Ag1 Au1 La1 Y1 in Amm2, no. 38; r2SCAN; crystallographic density D_x 8.46 g/cm3
Ag1 B2 F8 Pd1 in C2/m, no. 12; r2SCAN; crystallographic density D_x 3.78 g/cm3